{"compound": "lanthanum lutetium oxide", "space_group": "P-6m2", "method": "MACE-MPA-0 (machine-learned potential)", "elastic stiffness c44 [GPa]": 21.84, "Poisson's ratio (Hill)": 0.355, "polycrystalline longitudinal sound velocity [km s⁻¹]": 4.695, "transverse elastic wave velocity in the polycrystal [km s⁻¹]": 2.226, "θD^el [K]": 275.1}
{"compound": "Hg3S2Se", "space_group": "Cc", "method": "SevenNet-l3i5 (machine-learned potential)", "mean atomic volume [Å^3/atom]": 28.3}